DFT results

According to r2SCAN meta-GGA, an O atom (neighbours Ga at 1.84 Å (which has 4 O), Zn at 1.94 Å (4 O), Zn at 1.97 Å (4 O), In at 2.52 Å (6 O)) in non-crystalline InGaZnO4 formed by cooling at 270 kelvin per picosecond (pristine, quenched model 5) (remark: not checked against measurements; a learned potential made the glass) has an initial-state O 1s binding-energy shift (relative to its element's mean in the defect-free film) of 0.42 eV.
According to r2SCAN meta-GGA, an O atom (bonded to 1 In and 3 Zn; 3.13 Å from the defect) at an O vacancy holding one H (charge -1; as H on metal; the missing O was bonded to 1 In and 3 Zn; nearest metals Ga at 1.5 Å, In at 1.8 Å, Zn at 2.5 Å, Zn at 2.6 Å and Zn at 3.3 Å) in non-crystalline In–Ga–Zn oxide with [In]:[Ga]:[Zn] = 1:1:4 (remark: not checked against measurements; a learned potential made the glass; metals trap two of the electrons, and in HSE06 such forms are almost never as stable as charge +1; without the cell's charged background, about 0.2 eV higher per unit of positive charge; with the core hole its sign may differ) has an initial-state O 1s binding-energy shift (relative to its element's mean in the defect-free film) of 0.09 eV and an initial-state O 1s binding-energy shift (relative to the same atom without the defect) of 0.03 eV.